First-principles data

crystal, space group, system, theory, remark, result
(YₓDy₁₋ₓ)₂O₃ (x = 0.75), Ia3̄, disordered solid solution, r²SCAN, -, avg. NN spacing (Y–O) 2.28 angstrom; avg. NN spacing (Dy–O) 2.28 angstrom
alpha-quartz SiO2, P3221, As on O's site, HSE06, further charges may be stable, emission linewidth at room temperature for hole capture by the -1 charge state 0.73 eV
KCrP₂S₇(101̄), C2, "outermost layer S, subsurface S, P, S, KCrS₃, S and P, from the bulk band edges", HSE06, -, E_vac − E_CBM 3.57 eV
HgCdS2, Pmn21, Sm on Hg's site, HSE06, 4f levels left out, (+1/0) CTL above the VBM 1.24 eV; (+1/0) CTL below the CBM 0.00 eV
K2LiInAs2, Cmce, Mg on Li's site, HSE06, -, (+1/0) CTL above the VBM 1.40 eV; (+1/0) CTL below the CBM 0.02 eV
HgGeSe, P21/m, "(001) surface, ending in half a plane of Hg over Hg", r2SCAN+rVV10, -, work function 4.54 eV
lithium samarium germanide LiSmGe, P6̄2m, "(0001) facet, outermost layer Li₃Ge₂, subsurface Sm₃Ge", r²SCAN, -, work function 3.67 eV
Pr-Rh-In compound PrRhIn₅, P4/mmm, Cr at infinite dilution, r²SCAN, it replaces Rh; with a chemical potential of -1.67 eV for the replaced atom, solution energy relative to the elemental solute 0.38 eV
Mn-Nb-Al compound Mn₂NbAl, Fm3̄m, "(100) facet, outermost layer NbAl, subsurface 2 Mn", r²SCAN, -, work function 3.80 eV
β-Si3N4, P63/m, vacancy of Si next to interstitial O, HSE06, v_Si–O_i(-4) may not be converged; the host may rearrange around v_Si–O_i(-5); v_Si–O_i(-5) may not be converged; v_Si–O_i can rearrange into a lower defect, (-4/-5) CTL above the VBM 4.12 eV; (-4/-5) CTL below the CBM 1.66 eV
wurtzite-stannite Cu₂MgSiSe₄, -, Cr_Mg, HSE06, -, emission linewidth at room temperature for hole capture by the -1 charge state 0.23 eV
Tb₂CuGe₄O₁₂(111), P1̄, "outermost layer GeO, subsurface O", r²SCAN, 4f moments left out, local magnetic moment of the topmost Cu atoms 0.66 Bohr magnetons
BiScS3, P21/m, "Bi on S's site, site 2e at 0.73 0.25 0.97, in the growth that favours it most", r2SCAN+rVV10 with HSE06 band edges, further charges may be stable, formation energy with the Fermi level at midgap 0.93 eV
titanium rhodium iridium arsenide Ti₂RhIrAs₂, Pm, "Te_As, 1a site at x = 0.37, y = 0, z = 0.12, growth conditions giving the lowest defect formation energy", r2SCAN with HSE06 band edges, further charges may be stable, energy of formation for net charge +1 with the electron chemical potential at the VBM -0.31 eV; energy of formation for net charge 0 with the electron chemical potential at the VBM 1.41 eV
niobium selenide Nb₂Se₉, P1̄, "(101̄) facet, outermost layer Se, subsurface Se and Se", r2SCAN+rVV10, -, mean in-plane tensile surface stress 0.1 N/m
trinickel diborate(001), Pnnm, "outermost layer Ni, subsurface 2 O", r2SCAN+U, -, unoccupied surface-state depth (Ec − Ess) 0.86 eV; mean in-plane tensile surface stress -0.5 N/m
lutetium bismuth oxide Lu₂BiO₂, I4/mmm, "(103) facet, outermost layer O, subsurface Lu₂Bi", r²SCAN, -, mean in-plane tensile surface stress 2.0 N/m
BaPt2Ga2, P21/c, "(110) surface, ending in Ba over BaGa", r²SCAN, -, mean in-plane tensile surface stress 0.1 N/m
calcium manganese oxide Ca₄Mn₂O₇, Cmce, "(201) facet, outermost layer CaO, subsurface 2 O, Ca, Mn and O", r2SCAN+U, -, surface energy γ 1.22 J/m2
alpha-aluminium oxide, -, C_Al–Y_Al center, HSE06, -, metastable (-1/-2) CTL above the VBM 6.18 eV; metastable (-1/-2) CTL below the CBM 1.93 eV
GaSb, -, "Br migration by the interstitial mechanism, zinc-blende, charge +1", RPA+ on HSE06's orbitals, "The final single points moved r2SCAN's barrier by -0.14 eV, so it depends on the k-points, or on which electronic state a run finds; not checked against measurements", 3D migration barrier 1.18 eV
potassium niobium sulfide K₃NbS₄, Pnma, "(011) facet, outermost layer S, subsurface S, from the bulk band edges", HSE06, -, IP 6.30 eV
Ti-Ni-Ga compound TiNiGa, P6̄2m, "(112̄0) facet, outermost layer 2 Ti, subsurface Ga and, on the other side, outermost layer Ti, subsurface 3 Ni", r²SCAN, -, average surface energy of the two slab faces 2.31 J/m2; mean tensile surface stress averaged over in-plane directions 0.9 N/m
calcium ruthenium germanide CaRu₂Ge₂, I4/mmm, Sb at infinite dilution, r²SCAN, it replaces Ge; with a chemical potential of -1.0 eV for the replaced atom, solution energy relative to the elemental solute -0.62 eV
indium gallium oxide InGa₇O₁₂, P1̄, "Cl_O, 2i site, fractional coordinates 0.06, 0.27, 0.04, growth regime where this defect forms most readily", r2SCAN with HSE06 band edges, -, energy of formation for net charge +1 with the electron chemical potential at the VBM -1.58 eV; energy of formation for net charge 0 with the electron chemical potential at the VBM 2.32 eV
zircon-type dysprosium chromate(V), -, "(110) facet, outermost layer 2 O, subsurface DyCr", r²SCAN, -, outward relaxation of surface O atoms relative to the slab center 0.04 angstrom
molybdic oxide, Pna2₁, Oᵢ, r2SCAN with HSE06 band edges, -, number of unpaired electrons per defect of charge +2 0.00; number of unpaired electrons per defect of charge +1 1; number of unpaired electrons per defect of charge 0 0.00; number of unpaired electrons per defect of charge -2 0.00
Ni₃Fe₄(PO₄)₆(011̄), P1̄, "outermost layer O (out of NiO₂), subsurface NiO (out of NiO₂) and PO₂, from the bulk band edges", HSE06, -, IP 8.71 eV
scandium tin telluride ScSnTe₃, P2₁/m, -, r2SCAN+rVV10, -, E_exfol 18.0 meV/Å²; layer exfoliation energy (ΔE_exf) 55 meV/atom; interlayer binding energy for an energetically more favourable stacking 19.0 meV/Å²; monolayer density of states at the Fermi level 0.35 per eV per atom; work function W of the 2D sheet 5.50 eV
Al₅C₃N, P6₃mc, "V_Al, Wyck. 2b, frac. coords. 1/3 2/3 0.89", r2SCAN with HSE06 band edges, further charges may be stable, "ZPL for capture of a valence-band hole (initial charge state -3) 1.29 eV; relaxation energy E_rel (hole capture, initial charge -3) 0.39 eV; average phonon energy ⟨ħω⟩ for hole trapping at a defect of charge -3 78 meV; lower limit of the Huang-Rhys parameter for hole capture at q = -3 5.0; classical activation energy for non-radiative capture of a hole by the defect with charge -3 0.53 eV; peak photon energy emitted if hole capture by the -3 charge state is radiative 0.90 eV"
CaAlSiH, P3m1, "(10-10) surface, ending in Ca over Si, from the bulk band edges", r²SCAN, -, E_vac − E_CBM 1.89 eV
yttrium nickel silicide YNi₆Si₆, P4̄b2, "(001) facet, outermost layer a half layer of Y, subsurface 2 Si", r²SCAN, -, work function 3.91 eV